Calculations on ZrVC (C2/m) with PET-OMAD-S (machine-learned potential) yield a shear modulus (Hill average) of 76.05 GPa, a Young's modulus (Hill average) of 196.2 GPa, a Poisson's ratio (Hill average) of 0.290, a longitudinal speed of sound in a polycrystal of 6.395 km/s, a transverse speed of sound in a polycrystal of 3.479 km/s and an elastic Debye temperature of 484.3 K.
With PET-OMAD-S (machine-learned potential), we obtain for CoNi2Al3 (P4/mmm) a shear modulus (Hill average) of 72.90 GPa, a Young's modulus (Hill average) of 190.4 GPa, an elastic constant C11 of 231.7 GPa, an elastic constant C12 of 120.7 GPa, an elastic constant C13 of 147.0 GPa and an elastic constant C33 of 183.7 GPa.
With GGA-PBEsol, we obtain for Pd2AgS3 (P-3m1) a shear modulus (Hill average) of 21.58 GPa, a Young's modulus (Hill average) of 58.84 GPa, an elastic constant C11 of 114.7 GPa, an elastic constant C12 of 54.27 GPa, an elastic constant C13 of 57.60 GPa and an elastic constant C33 of 84.61 GPa.
Calculations on Ca6ZrSe8 (Fm-3m) with PET-OMat-S (machine-learned potential) yield a shear modulus (Hill average) of 27.83 GPa, a Young's modulus (Hill average) of 68.11 GPa, an elastic constant C11 of 88.41 GPa, an elastic constant C12 of 17.41 GPa, an elastic constant C44 of 23.63 GPa and a Poisson's ratio (Hill average) of 0.224.